First-principles data

PET-OMat-S (machine-learned potential) run on Fe4MnNi2 in R-3m, No. 166 finished: lowest optical phonon at the zone centre (negative if imaginary) = 130.0 cm⁻¹